PET-OMAD-S (machine-learned potential) predicts that cubic MgPd$_2$Ga (space group Fm-3m, cubic) has a shear modulus (Hill average) of 24.61 GPa, a Young's modulus (Hill average) of 69.36 GPa, an elastic constant C11 of 131.9 GPa, an elastic constant C12 of 125.0 GPa, an elastic constant C44 of 66.33 GPa and a Poisson's ratio (Hill average) of 0.409.